[r2SCAN meta-GGA] ZrIrAs (P31m, trigonal), neutral As(Ir), calculated in a cell of 27 atoms: density of electronic states g(E) within roughly 0.4 eV on either side of the Fermi level = 0.444 states/eV per atom
[r2SCAN meta-GGA] Li₄Cd₄TiAg (P4/m, tetragonal): density of electronic states g(E) within roughly 0.4 eV on either side of the Fermi level = 0.481 states/eV per atom
[HISS] Sc₁₄HfTi (Amm2, orthorhombic): density of electronic states g(E) within roughly 0.4 eV on either side of the Fermi level = 1.193 states/eV per atom
[DFT (PBEsol)] Ca₄Zn₃In (Fmmm, orthorhombic): density of electronic states g(E) within roughly 0.4 eV on either side of the Fermi level = 0.609 states/eV per atom
[DFT (PBEsol)] Nb₈Ge (Fmmm, orthorhombic): density of electronic states g(E) within roughly 0.4 eV on either side of the Fermi level = 0.989 states/eV per atom
[r2SCAN meta-GGA] CaCo₄Cu₃O₁₂ (Im3̄, cubic): density of electronic states g(E) within roughly 0.4 eV on either side of the Fermi level = 0.310 states/eV per atom, spin polarization near EF = 12.49 %, largest local spin magnetic moment μ_spin = 1.533 μ_B
[DFT (PBEsol)] TiIrAl₅ (P4/mmm, tetragonal), neutral V(Al) (12-fold site), calculated in a cell of 28 atoms: density of electronic states g(E) within roughly 0.4 eV on either side of the Fermi level = 0.419 states/eV per atom
[HSE06+D3(BJ)] PtSnTa2Se8 (P3m1), neutral Ta vacancy (site 1 of 2), 36-atom cell: density of electronic states g(E) within roughly 0.4 eV on either side of the Fermi level = 0.269 states/eV per atom
[DFT (PBEsol)] Mg₂ZrRh₄Ge (P4/mmm, tetragonal): density of electronic states g(E) within roughly 0.4 eV on either side of the Fermi level = 0.292 states/eV per atom
[r2SCAN meta-GGA] WMo₂Al (Fm3̄m, cubic): density of electronic states g(E) within roughly 0.4 eV on either side of the Fermi level = 0.810 states/eV per atom
[SG4] Ag3AuIn8 (P422) (remark: doubtful): density of electronic states g(E) within roughly 0.4 eV on either side of the Fermi level = 0.350 states/eV per atom
[r2SCAN meta-GGA] Cu₅AlP (P4/mmm, tetragonal): density of electronic states g(E) within roughly 0.4 eV on either side of the Fermi level = 0.292 states/eV per atom
[DFT (PBEsol)] Ta₂NiAl₃ (R3̄m, rhombohedral): density of electronic states g(E) within roughly 0.4 eV on either side of the Fermi level = 0.564 states/eV per atom
[HSEsol] Nb₃Au (P4/mmm, tetragonal), Cd(Au), substituted fraction x = 1/8: density of electronic states g(E) within roughly 0.4 eV on either side of the Fermi level = 0.730 states/eV per atom
[OFR2] PtIn₂ (Fm3̄m, cubic), Sn(Pt), substituted fraction x = 1/8: density of electronic states g(E) within roughly 0.4 eV on either side of the Fermi level = 0.368 states/eV per atom
[DFT (PBEsol)] Pd13Ni2 (P-1), neutral Pd vacancy (site 4 of 7), 30-atom cell: density of electronic states g(E) within roughly 0.4 eV on either side of the Fermi level = 1.580 states/eV per atom, spin polarization near EF = -28.44 %, total magnetic moment per cell = 11.11 μ_B, largest local spin magnetic moment μ_spin = 0.988 μ_B